DFT results

When Lu1 O3 Y1 (C2/m, no. 12) is calculated with MACE-MPA-0 (machine-learned potential), the bulk modulus is 153 GPa.
When the MoSi2-type Hf2Cu(001) surface (22.3 Å thick) is calculated with WC, the DOS near EF (about ±0.2 eV) is 1.153 states/eV per atom.
We ran DFT-PBE on As3 Ga4 In2 N3 (Cm, no. 8) and found that its density is 5.778 g/cm^3, its avg. NN distance rNN is 2.158 Å, its unit-cell parameter a is 19.64 Å, its lattice constant b is 3.727 Å, its cell parameter along the c axis is 6.089 Å and its angle between the a and c axes of the conventional cell is 90.78 degrees.
When Se substituting for Br in Mg4AsBr3Cl2 (P31m) (1 in 9) is calculated with DFT-r2SCAN, the cell spin magnetic moment is 0.999 μB and the largest local magnetic moment (spin contribution) is 0.287 μB.
When the Ge1 Si5(010) surface (Imm2, no. 44) (H-terminated 17.4 Å slab) is calculated with DFT-PBE, the valence band maximum below the vacuum level is 4.54 eV.
We ran DFT-PBEsol on the Au1 In4(110) surface (Ccce, no. 68) (5.6 Å thick) and found that its surface energy σ is 0.56 J/m^2.
When Mg6 Se1 Te5 (P31m, no. 157) is calculated with DFT-PBEsol, the calculated electronic band gap is 2.27 eV.
We ran DFT-PBE on the Ge1 O4 Ti1(100) surface (Cmmm, no. 65) (13.0 Å thick) and found that its surface energy σ is 0.44 J/m^2.
When an atomically thin sheet of As2 O3 (Fdd2, no. 43) (1 layer thick) is calculated with PBE+D2, the heat of formation is -1.08 eV atom⁻¹.
When the (110) surface of LiAgTe (F-43m) (6.9 Å film) is calculated with PBE+D3(BJ), the calculated electronic band gap is 0.84 eV.
When the neutral Ir vacancy in Al2 Ir1 Li1 (Fm-3m, no. 225) (calculated in a cell of 32 atoms) is calculated with DFT-PBE, the mean outward NN displacement Δr around the defect is 0.076 Å and the largest atomic shift in the host crystal is 0.076 Å.
When a C dopant on a N site (site 4 of 4) in N3 Sc2 Y1 (P2/m, no. 10) (sublattice concentration 1/12) is calculated with DFT-r2SCAN, the calculated gap between the highest occupied and lowest unoccupied levels is 0.000 eV.
When a N dopant on a S site (next to 3 Cr) in Cr1 S2 Se2 W1 (P3m1, no. 156) (sublattice concentration 1/8) is calculated with DFT-PBE (remark: doubtful), the cell spin magnetic moment is 1 μB and the largest local magnetic moment (spin contribution) is 0.929 μB.
When the (100) surface of PdPtSn8 (C222) (12.9 Å film) is calculated with DFT-r2SCAN (remark: doubtful: it includes the strain energy of another functional's geometry), the surface energy σ is 0.75 J/m^2.
We ran DFT-PBE on Al1 Ti1 (P-6m2, no. 187) and found that its DOS near EF (about ±0.4 eV) is 1.079 states/eV per atom.
When an atomically thin sheet of In1 P1 (P4/nmm, no. 129) (4 monolayers) is calculated with PBE+D3, the calculated electronic band gap is 0.00 eV. When bulk In1 P1 (F-43m) is measured, the band gap is 1.35 eV (300 K).
We ran DFT-PBEsol on a N dopant on an O site in monoclinic NaOH (sublattice concentration 1/8) (remark: doubtful: the cell's symmetry or starting geometry may have kept it from a lower structure) and found that its unit-cell parameter a is 3.363 Å, its lattice constant b is 3.442 Å, its cell parameter along the c axis is 5.789 Å, its average distance from the dopant site to its nearest neighbor is 1.041 Å and its volume change per atom is 2.423 %.
We ran DFT (LDA) on As1 Ga1 Ni2 (Pmn21, no. 31) (remark: doubtful) and found that its N(EF) is 0.408 states/eV per atom.
When neutral interstitial O in ordered Cd0.4Hg0.2Zn0.4S (R3m, no. 160) (30-atom host supercell, chemical potentials taken from the elemental phases) is calculated with r2SCAN+rVV10 (remark: doubtful: it includes the strain energy of another functional's geometry), the formation energy E_f is -0.12 eV.
We ran r2SCAN+D3(BJ)-ATM on the As3 Ga2 In1(100) surface (Imm2, no. 44) (8.2 Å thick) and found that its valence band maximum below the vacuum level is 5.17 eV.
We ran revTPSS on a Sb dopant on a Re site in Mo1 Re1 S2 Te2 (Imm2, no. 44) (sublattice concentration 1/4) (remark: doubtful: it includes the strain energy of another functional's geometry) and found that its energy of substitution is 1.94 eV.
We ran DFT-PBEsol on Ag2 Cu1 Li1 Lu4 S8 (Cm, no. 8) and found that its calculated electronic band gap is 1.76 eV.
We ran PET-MAD-S 1.6 (machine-learned potential) on MoSi7C8 (R3m) and found that its bulk modulus is 207 GPa.
When the (110) surface of InGaSe2 (P4/mmm) (5.7 Å film) is calculated with PBEsol+D3(BJ) (remark: doubtful: it includes the strain energy of another functional's geometry), the surface energy σ is 0.51 J/m^2.
We ran DFT-PBEsol on GaAl4P5 (I-4) and found that its frequency of the lowest Γ-point optical mode (negative values denote imaginary frequencies) is 132.2 cm-1.
When the antiferrodistortive SrTiO3(100) surface (5.6 Å thick) is calculated with DFT-PBE, the avg. NN distance rNN is 1.977 Å, the height difference between the highest and lowest nuclei in the film is 4.718 Å and the minimum distance between any two atoms is 1.782 Å.
We ran RPBE on a (010) thin film of Al3 Cu2 (t_film ≈ 9 Å, surface ∥ parent {331}_cubic) and found that its calculated electronic band gap is 0.00 eV.
When Pt3 Se4 Te2 (P3m1, no. 156) is calculated with DFT (LDA), the DOS near EF (about ±0.2 eV) is 0.340 states/eV per atom.
We ran SevenNet-0 (machine-learned potential) on Al1 Bi1 O6 Sc2 (R3, no. 146) and found that its heat of formation is -2.77 eV atom⁻¹.
We ran DFT-r2SCAN on the Ag1 Co2 Cu4(100) surface (C2/m, no. 12) (10.5 Å thick) (remark: doubtful: it includes the strain energy of another functional's geometry) and found that its surface energy σ is 1.96 J/m^2.
We ran DFT-r2SCAN on SnSe2 (Fd-3m) (remark: doubtful: it includes the strain energy of another functional's geometry) and found that its heat of formation is -0.43 eV atom⁻¹. Experiment gives SnSe2 (P-3m1) a formation enthalpy of -124.7 kJ/mol (298 K).
We ran DFT-PBE on the (110) surface of chalcopyrite CdSnAs2 (I-42d) (6.5 Å film) and found that its valence band maximum below the vacuum level is 4.93 eV.